Crystal; Symmetry; System; Functional; Result
SnW3O9; P6/mmm, no. 191; -; DFT-r2SCAN; root-mean-square Fermi velocity 8.42 10⁵ m/s
Ba2Sr4N3H3; Cm, no. 8; -; DD-r2SCANH with spin-orbit coupling; calculated band gap 3.02 eV
Rb6O2Te; P-31m; -; r2SCAN+rVV10; volume 37.6 Å³ per atom
BaAl2TeI6; P1, no. 1; compare: mixture; DFT (LDA); "volume in LDA 38.77 Å³ per atom; formation energy in LDA -0.929 eV per atom"
B4SeS3; R-3m; -; r2SCAN+rVV10, averaged at 300 K; mean hole mass 0.59 mₑ
Pb2SnF6; Pmc2_1, no. 26; -; r2SCAN+rVV10; net moment 0.00 μB per atom
LiBaCoH6; R3m, no. 160; -; r2SCAN, of the electrons alone, at long wavelengths; "refractive index 1.903; birefringence 0.051"
V3Fe5H; P4/mmm, no. 123; -; DFT-r2SCAN; "root-mean-square Fermi velocity 3.01 10⁵ m/s; excess of the majority spin's squared plasma frequency over the minority's -0.4 eV²"
La3Ru2Ge3; Cmcm; -; DFT-r2SCAN; energy of formation -0.73 eV per atom
RbTlBr2; P4/mmm, no. 123; -; r2SCAN+rVV10; volume 32.1 Å³ per atom
CsLiRe2O8; P-3m1, no. 164; -; DD-r2SCANH with spin-orbit coupling; calculated band gap 8.15 eV
LiAl7Si2N10; P2_1, no. 4; -; DFT-r2SCAN; volume 10.1 Å³ per atom